Crystal & Symmetry & Case & Theory & Remark & Result \\
\hline
amorphous indium gallium zinc oxide with an atomic ratio of In:Ga:Zn = 3:2:1 & - & O atom (neighbours Ga at 1.86 Å (which has 3 O), In at 2.05 Å (6 O), In at 2.26 Å (6 O); 3.06 Å from the defect) at an O vacancy holding two H (charge +1; as H2; the missing O was bonded to 2 In, 1 Ga and 1 Zn; nearest metals Ga at 2.0 Å, Zn at 2.6 Å, In at 2.8 Å, In at 3.1 Å and In at 3.6 Å) & LAK on r2SCAN geometries & a learned potential made the glass; it may ionize in a larger cell; this form is never the stable one in HSE06 & net s spin on the atom (in its PAW sphere) 0.008 electrons; net p spin on the atom (in its PAW sphere) 0.051 electrons \\
entrance-channel complex of the gas-phase SiHCl$_{3}$ + HN(CH$_{3}$)$_{2}$ → SiCl$_{3}$N(CH$_{3}$)$_{2}$ + H$_{2}$ protolysis & - & singlet & ωB97X-D3(BJ) & - & Si-H distance (bond that the reaction breaks) 1.47 Å; Si-H Mayer bond order (bond that the reaction breaks) 0.92; H-N distance (bond that the reaction breaks) 1.02 Å; H-N Mayer bond order (bond that the reaction breaks) 0.94; Si-N distance (bond that the reaction forms) 2.17 Å; Si-N Mayer bond order (bond that the reaction forms) 0.49 \\
aqueous [Ge(C2H4NO2)(OH)3] & - & trigonal bipyramidal, singlet, ligand bound by 1 O on N and 1 carbonyl O, protonated at amide N; ligand, in any protonation state: acetohydroxamate & ωB97M-V/SMD//B3LYP-D4 with no outer waters & - & intrinsic atomic orbital charge on Ge 1.72 e; intrinsic atomic orbital charge on the acetohydroxamate ligand -0.29 e; mean intrinsic atomic orbital charge per hydroxide ligand -0.48 e; intrinsic atomic orbital charge on the most positive H 0.411 e \\
reaction ScCp2Cl* → ScCpCl* + (Cp)* on Al/Sc-terminated Al3Sc(111) & - & - & r2SCAN+rVV10//rev-vdW-DF2 & the same calculation in rev-vdW-DF2 missed its lab check; DFT didn't follow the whole path & activation barrier from the adsorbed reactant 0.26 eV; energy of the transition state relative to the gas-phase reactant -1.15 eV \\
F–W pair (neutral atoms, isolated) & - & lowest electronic state found, relative to the separate atoms & scalar-relativistic PBE0 & not checked against measurements; lacks spin-orbit coupling, which matters here & interaction energy (0.8 Å apart) 163.8 eV; interaction energy (0.9 Å apart) 95.33 eV; interaction energy (1 Å apart) 55.29 eV; interaction energy (1.1 Å apart) 31.18 eV; interaction energy (1.2 Å apart) 16.33 eV; interaction energy (1.3 Å apart) 7.254 eV \\
Si0.5Ge0.5(100), with OH on each dimer's Si and H on its Ge, on alternate sides of the row & - & recoil ejection of H from the surface, kick along the outward normal to the H atom, which has 1 H-O bond to the surface and is outermost, 1.22 nm² cell at 0 K, one trajectory after a recoil of 5.239 eV & r2SCAN molecular dynamics & - & magnetic moment within the H's atomic spheres (at 1.81 fs) 0.00 μB; magnetic moment within the H's atomic spheres (at 4.31 fs) 0.20 μB; magnetic moment within the H's atomic spheres (at 9.4 fs) 0.34 μB; magnetic moment within the H's atomic spheres (at 17.12 fs) 0.38 μB \\
isolated slab of 4 cation layers cleaved from bulk rutile TiO$_{2}$ (P42/mnm) along the (110) plane & - & 2×1 cell, with 1 NH3 taken up on each face per 38 Å² cell & HSE06 on r2SCAN+rVV10 geometries & not checked against measurements; these methods wrongly put other TiO2 phases below rutile & energy relative to the bulk rutile (P42/mnm) phase and free NH3 at 0 K 30.2 meV per cation \\
ZrN & Fm-3m & Ru migration by the vacancy mechanism, on N's site, paired with a vacancy of N & PBEsol on r2SCAN geometries & not checked against measurements & solute-vacancy binding energy (positive if they attract) 0.03 eV \\
gaseous TaEtCl3⁻ & - & triplet, anion of: trichloro(ethyl)tantalum & ωB97X-D3(BJ) & a ground state's spin is unsure & zero-point energy 1.802 eV \\
hydroxylated monoclinic ZrO2(-111), with 2.3 terminal OH, 2.3 bridging OH and 2.3 H2O per nm² & - & band of the free O-H stretch of hydrogen-bonded OH2 bonded to Zr (3 modes per cell), 1.3 nm² cell & rev-vdW-DF2 & - & mean length of the stretching bonds 0.979 Å \\
an isolated pair of neutral P and Pb atoms & - & lowest electronic state found, spin-unrestricted & scalar-relativistic Hartree-Fock & unlike r2SCAN's & net number of unpaired spins (0.3 Å apart) 1; net number of unpaired spins (0.35 Å apart) 1 \\
Na-substituted wurtzite ZnO, 4.17% on cation sites, with 2.08% of O sites vacant to compensate & - & stress-free, one quasi-random Zn46Na2O47 cell, single domain & hybrid DFT (HSE06) & not checked against measurements & piezoelectric constant e33 1.15 C/m²; piezoelectric constant e31 -0.54 C/m²; piezoelectric constant e15 -0.41 C/m²; piezoelectric constant e31,f of a clamped film -1.11 C/m² \\
H* on Rh(111) with 13.9 pre-adsorbed F* per nm² & - & 1.01 nm² cell & optB88-vdW//rev-vdW-DF2 & the same calculation in rev-vdW-DF2 missed its lab check on clean surfaces; an adsorbed atom has sunk below the surface & formation energy (against H2(g)) 0.47 eV; change in adsorption energy from the clean surface (positive if weaker) 0.93 eV \\
LiRhIn$_{2}$ & Fm$\bar{3}$m & (110) top surface, current in that plane and perpendicular to [1-10], single crystal with fully diffuse surfaces & r2SCAN + a Boltzmann size-effect model & not checked against measurements; its bulk resistivity comes from a calculation that missed its lab check & thin-film resistivity at 295 K (5 nm thick) 16.4 μΩ cm; thin-film resistivity at 295 K (10 nm thick) 12.8 μΩ cm; thin-film resistivity at 295 K (20 nm thick) 10.7 μΩ cm \\
copper & Fm$\bar{3}$m & tin as a solute on the (100) face, unreconstructed, with the step along [011], on the vicinal (9 -1 1) surface with terraces 11.4 Å wide, one Sn per 7.6 Å of step, relative to Sn in place of a top-layer Cu atom in the terrace's middle & r2SCAN+rVV10 on rescaled PBEsol geometries & not checked against measurements & site energy (in place of a step-edge Cu atom) -0.11 eV; site energy (in place of a top-layer Cu atom at the step's foot) 0.40 eV; site energy (attached to the step as an adatom, with the extra Cu atom at the bulk's energy) 0.11 eV; site energy (as an adatom on the terrace, with the extra Cu atom at the bulk's energy) 0.50 eV \\
Ruddlesden-Popper-type Ba$_{3}$Ti$_{2}$O$_{7}$ & - & stress-free & DFT (PBEsol) & not checked against measurements & energy relative to 2 perovskite BaTiO3 + 1 rock-salt BaO -391.0 meV per formula unit \\
H$_{2}$P$_{2}$O$_{7}$ dianion in water & - & singlet, protonated at phosphoryl O ×2; ligand, in any protonation state: pyrophosphate & B3LYP-D4/C-PCM with 12 explicit outer waters & - & mean number of hydrogen bonds donated to the outer waters 2; mean number of hydrogen bonds accepted from the outer waters 11.3 \\
a-SiO$_{2}$ with a surface OH coverage of 4.1 per nm² & - & reaction [C4H10O2Si]H* + MoCl5 → [C4H10O2Si]MoCl4* + HCl at a full inhibitor layer of butyltrihydroxysilane (bound by Si(nBu)(OH)3 + H* → SiC4H11O2* + H2O; 2.8 per nm²), less one molecule per cell,, 1.45 nm² cell, gas at 10 Pa & transition-state theory on HSE06-D3(BJ)//r2SCAN+rVV10 & not checked against measurements; an unconfirmed saddle; one patch of a glass that a learned potential made; the separated products may be too high; the slab has a lower form; with estimated vibrations & log10 of the net rate per site in s⁻¹, ignoring competing reactions (250 °C) 2.5; log10 of the net rate per site in s⁻¹, ignoring competing reactions (400 °C) 1.9; log10 of the net rate per site in s⁻¹, ignoring competing reactions (550 °C) 1.5 \\
second transition state in the aqueous oxidation of the Si-Si bond of SiH(SiH3)F-SiH3 (a cluster model of silicon) by HO2⁻ & - & 3 further explicit waters, etchant at 1 mol/L, multistep oxidation; at this point: Si-O forms and Si-O breaks & ωB97M-V/SMD//B3LYP-D4 & - & Si-Si Wiberg bond order (bond to the leaving group) 0.95; intrinsic atomic orbital charge on the central Si 0.71 e; intrinsic atomic orbital charge on the leaving Si 0.40 e \\
sinoite (disilicon dinitride oxide) & - & complex of P on the Si site and a H interstitial defect, charge -1, spin 1/2, about C1 symmetry, nucleus: P with 1 O at 1.63 Å and 1 N at 1.76 Å, part of the defect and with the most spin & r2SCAN on HSE06 geometries & this charge is never the stable one; the isotropic part lacks core polarization & isotropic ³¹P hyperfine coupling a 401 MHz; axial ³¹P hyperfine coupling b (A∥ = a + 2b) 307 MHz \\
amorphous InGaZnO$_{4}$ quenched at 270 K/ps & - & interstitial H (charge 0; as H on metal; nearest metals Zn at 1.7 Å, Zn at 1.9 Å, In at 2.7 Å, Ga at 2.9 Å and Ga at 3.1 Å) & HSE06 on r2SCAN geometries & not checked against measurements; a learned potential made the glass; the structure isn't a minimum in HSE06; this form is never the stable one in HSE06 & standard deviation of the whole ESR pattern from In, Ga and H hyperfine splittings 15.8 mT; standard deviation of the whole ESR pattern from In, Ga and H hyperfine splittings (without the nucleus that adds most) 7.6 mT; participation ratio of the spin (as a share of a cell of about 170 atoms) 0.051 \\
clean TiN(100) surface & - & reaction Mo(NtBu)2(NMe2)2 → Mo(NtBu)2(NMe2)* + NMe2* (Mo(NtBu)2(NMe2)2 = bis(tert-butylimido)bis(dimethylamido)molybdenum) at a full inhibitor layer of acetic acid (bound by AcOH → C2H3O2* + ½ H2; 5.6 per nm²), 1.78 nm² cell, gas at 10 Pa & transition-state theory on optB88-vdW//r2SCAN+rVV10 & not checked against measurements; a higher saddle may lie on the way; a surface atom is drawn up, over an unknown barrier; from a constrained structure, not a true saddle; its electronic state is in doubt; the inhibitors move aside, over an unknown barrier; with estimated vibrations & log10 of the rate constant of the reaction from the adsorbed state in s⁻¹ (250 °C) -24.6 \\
gaseous Ir(acac)3 & - & name: tris(acetylacetonato)iridium & ωB97M-V//ωB97X-D3(BJ) & not checked against measurements & vertical ionization energy 6.98 eV; adiabatic ionization energy 6.79 eV \\
beta-silicon nitride & - & complex of Si on the N site and an O interstitial defect, charge 0, spin 1/2, on the N site with 3 Si at a mean 1.74 Å, about C1 symmetry & PBEsol on HSE06 geometries & this charge is never the stable one & net spin on all the N atoms 0.25 electrons; net spin on all the O atoms 0.05 electrons; net spin on all the Si atoms 0.70 electrons \\
an O vacancy with added N near the interface of amorphous Al2O3 on amorphous InGaZnO4 & - & 2.4 Å into the amorphous InGaZnO4 from interface 1 & DFT (r2SCAN) & one site in one model; shallow levels aren't counted; includes a wider rearrangement of the stack; its depth differs with its charge & stable charge with the Fermi level at the VBM of amorphous InGaZnO4 3 e; stable charge with the Fermi level at the CBM of amorphous InGaZnO4 -1 e \\
4H-SiC & P63mc & interstitial N, 4H polytype, neutral, 1 unpaired electron, 1e20 defects/cm³, 300 K, relaxation-time approximation & PBEsol (partly with r2SCAN force constants) + T-matrix and Boltzmann transport & the same calculation in r2SCAN missed its lab check; leaves out scattering by the defect's spin or reorientation; from a small supercell, whose images affect the defect strongly & phonon frequency (below which 50% of the heat is carried) 2.7 THz; phonon mean free path (below which 50% of the heat is carried) 1200 nm \\
amorphous indium gallium zinc oxide with an atomic ratio of In:Ga:Zn = 3:1:2 & - & interstitial H (charge 0; with a neutral H atom or a hole on O) & LAK on r2SCAN geometries & not checked against measurements; a learned potential made the glass; such forms are almost never the stable ones; most sites ionize in HSE06 & standard deviation of the whole ESR pattern from In, Ga and H hyperfine splittings (mean over 9 sites) 21.1 mT; standard deviation of the whole ESR pattern from In, Ga and H hyperfine splittings (lowest of 9 sites) 13.6 mT; standard deviation of the whole ESR pattern from In, Ga and H hyperfine splittings (highest of 9 sites) 30.7 mT; scatter (1σ) of the standard deviation of the whole ESR pattern from In, Ga and H hyperfine splittings (over 9 sites) 6.2 mT \\
bare W(110) & - & reaction HfCl4 → HfCl3* + Cl* at a full inhibitor layer of diethyl disulfide (bound by Et2S2 → 2 C2H5S*; 2.7 per nm²), less one molecule per cell,, 1.48 nm² cell, gas at 10 Pa & transition-state theory on optB88-vdW//r2SCAN+rVV10 & not checked against measurements; from a constrained structure, not a true saddle; the inhibitors move aside, over an unknown barrier; the rate leaves out the wait in a deeper state, so may be far too fast; the top may be a constrained point on the way into the layer; with estimated vibrations & Arrhenius activation energy of the reaction from the adsorbed state (250 °C) 0.05 eV; log10 of the rate constant of the reaction from the adsorbed state in s⁻¹ (250 °C) 11.6; log10 of the reverse rate constant in s⁻¹ (250 °C) -1.8; log10 of the reaction probability per collision (250 °C) -0.1 \\
adsorbed TiCl$_{4}$ on clean InAs(110) & - & coverage 0.64 per nm², intact & HSE06-D3//r2SCAN+rVV10 & the same calculation in r2SCAN+rVV10 missed its lab check & adsorption energy (negative if bound) -1.32 eV \\
polar dissociation of an isolated SiCl(OSiH$_{3}$) molecule to SiCl⁺ and SiH$_{3}$O⁻ by electron impact & - & - & ωB97M-V//ωB97X-D3(BJ) & not checked against measurements & thermochemical threshold energy at 0 K 9.47 eV \\
wurtzite ZnO & P63mc & Ru on Zn's site, charge +2, atom: O with 1 Ru at 1.89 Å and 3 Zn at 2.05 to 2.11 Å, 1.9 Å from the defect & PBEsol ΔSCF on r2SCAN geometries & such values missed their lab check & core-level O 1s binding-energy shift (relative to the perfect crystal) 1.49 eV \\
SiCl$_{4}$ adsorbate on a clean NiSi(010) substrate, space group Pnma (No. 62, standard setting), b shortest & - & coverage 0.89 per nm², intact & rev-vdW-DF2 & not checked against measurements; may include a relaxation of the slab itself; the thin slab distorts; the surface is metastable, as it has a lower form; at best metastable, as a reacted form is lower in r2SCAN+rVV10 & adsorption energy (negative if bound) -1.22 eV \\